Compound	Space group	Case	Functional	Remark	Result
HNEt2 adsorbed on bare Ir(111)	-	coverage 0.98 per nm², intact	r2SCAN+rVV10	-	shortest bond from adsorbate N to surface Ir 2.19 Å; largest change in C-N bond length on adsorption 0.040 Å; largest change in C-H bond length on adsorption -0.013 Å
cubic molybdenum silicide Mo3Si	Pm-3n	interstitial fluorine diffusion, under 1 bar each of HF and H2, as if the solution stayed dilute and no compound formed	RPBE + harmonic transition-state theory on rescaled r2SCAN geometries and vibrations	not checked against measurements	log10 of the permeability in atoms/(m s) (100 °C) -53.9; log10 of the permeability in atoms/(m s) (400 °C) -22.0; log10 of the permeability in atoms/(m s) (800 °C) -7.2
clean anatase TiO2 (101) slab	-	reaction Ti* + 2 AlCl3(g) → [2 Al in Ti's place, with 2 Cl adsorbed]* + TiCl4(g) at a top Ti atom (originally bonded to 5 O), 1.55 nm² cell	ωB97M-V//r2SCAN+rVV10	not checked against measurements	reaction energy of the conversion -3.37 eV
electron ionization of gaseous AsH2(SH) with neutral loss of AsH2 to leave SH⁺ and 2 free electrons	-	-	r2SCAN-D4//ωB97X-D3(BJ)	not checked against measurements	thermochemical threshold energy at 0 K 12.87 eV